Computed values

porous carbon-doped oxide (SiCOH) with a methyl-to-silicon ratio of 2:3 (Si27C18O45H54 supercell), one Kr atom, min.-energy site, 1 cell, d(center–nearest atom) = 2.85 Å in pristine glass, min. contact d(Kr···H) = 3.07 Å
functional: r2SCAN+rVV10
remark: not checked against measurements; the glass is a bond-switching model
solution energy (from the free gas, negative if bound): -0.24 eV
zero-point correction to the solution energy: 0.01 eV

standard-density a-SiO2 network prepared by the bond-switch technique, one CO molecule, min.-energy site, 1 cell, d(center–nearest atom) = 3.26 Å in pristine glass, min. contact d(C···O) = 3.13 Å
functional: PBE0-D3(BJ) on r2SCAN+rVV10 geometries
remark: not checked against measurements; the glass is a bond-switching model
solution energy (from the free gas, negative if bound): -0.34 eV

Al2Cu (I4/mcm), Ge-on-Al substitution, chemical potentials bounded by the elemental phases or spontaneous vacancy formation, competing compounds not considered
functional: optB86b-vdW on r2SCAN geometries
remark: not checked against measurements
solution energy (Cu-rich, Ge from bulk Ge): 0.09 eV
solution energy (Al-rich, Ge from bulk Ge): 0.33 eV